DFT results

AuAg (P-6m2) / EAM (force field) / volume: 16.8 Å³/atom
HfZrCl4F4 (P2) / PBE0 / calculated band gap: 6.16 eV
Si<sub>5</sub>GeN<sub>8</sub> (Pm, monoclinic), -2.4% biaxial strain in the (100) plane / HSE06@PBE / calculated smallest direct gap: 6.019 eV
TaNb<sub>5</sub> (P2/m, monoclinic) / PET-MAD-S 1.6 (machine-learned potential) / bulk modulus: 110 GPa
InAlPAs (Pmm2, orthorhombic), -1% uniaxial strain along [100] / GGA-PBE (remark: doubtful) / electron effective mass: 0.11 m_e
t-hafnium oxide / GGA-PBE / lowest optical phonon at the zone centre (negative if imaginary): 54.36 cm⁻¹
IrPdGeSi (Pm, monoclinic), +1.2% biaxial strain in the (100) plane / LDA / calculated band gap: 0.00 eV
tetragonal tungsten trioxide (P4/ncc, tetragonal) / HSE06@PBE / calculated band gap: 2.20 eV [experiment: WO3 (P21/c): band gap 2.8 eV (approximate)]
V6AlSiC4 (P-6m2) / PW91 / calculated band gap: 0.00 eV
omega-tantalum (P6/mmm, hexagonal) / r²SCAN / density: 16.29 g/cm³ / mean distance to the nearest neighbour: 2.713 Å / lattice constant a: 4.853 Å / lattice constant c: 2.713 Å / mean distance from the Ta site to its first shell of neighbours: 2.995 Å [experiment: Ta (Im-3m): density 16600 kg/m³ (at STP)]
Sc<sub>2</sub>Se<sub>2</sub>Te (R3m, rhombohedral) / SCAN / hole mass (harmonic mean over directions): 0.439 m_e
LuYO<sub>3</sub> (P3m1, trigonal) / SevenNet-0 (machine-learned potential) / elastic constant C44: 73.58 GPa / Poisson's ratio (Hill average): 0.392 / longitudinal speed of sound in a polycrystal: 5.067 km/s / transverse speed of sound in a polycrystal: 2.139 km/s / elastic Debye temperature: 303.7 K
SnSiO<sub>4</sub> (P-42<sub>1</sub>m, tetragonal), on the lattice of SnGeO4 / r²SCAN / electron effective mass: 0.25 m_e
Pb<sub>4</sub>HgS<sub>4</sub>Se (Cm, monoclinic) / WC / electron effective mass: 0.21 m_e
HfTiGe<sub>2</sub>Si<sub>2</sub> (C2, monoclinic), +2.4% biaxial strain in the (001) plane, other dimensions held / WC / density of states within about 0.2 eV of the Fermi level: 0.349 states/eV per atom
TiMo3Co8 (P-4m2), +2% biaxial strain in the (001) plane / SCAN / density of states within about 0.4 eV of the Fermi level: 1.110 states/eV per atom / spin polarisation near the Fermi level: -17.85 % / largest spin moment on one atom: 1.675 μB
Ti<sub>3</sub>SiSe<sub>8</sub> (C2/m, monoclinic) / GFN1-xTB (tight binding) / lowest optical phonon at the zone centre (negative if imaginary): 77.36 cm⁻¹
GeSi<sub>3</sub>O<sub>8</sub> (P321, trigonal) / MACE-MPA-0 (machine-learned potential) / volume: 16.8 Å³/atom
ScAlP<sub>2</sub> (P3m1, trigonal), at 1 GPa / GGA-PBE / volume: 23.2 Å³/atom
ReNiP (F-43m, cubic) / GGA-PBEsol / volume: 13.5 Å³/atom
CuSnO2 (Imma) / GGA-PBEsol / volume: 16.7 Å³/atom
magnesium metasilicate (MgSiO<sub>3</sub>) (C2/m, monoclinic), +2% biaxial strain in the (001) plane, other dimensions held / LDA / calculated band gap: 3.90 eV [experiment: unstrained MgSiO3 (enstatite, Pbca): band gap 8.8 eV (300 K, normal-incidence specular reflectance)]
FeAlO3 (R32), at 4 GPa / HSE / calculated band gap: 3.92 eV
Na4Rh2HgSi (R3m) / GGA-PBEsol (remark: doubtful: it includes the strain energy of another functional's geometry) / formation energy: 0.11 eV/atom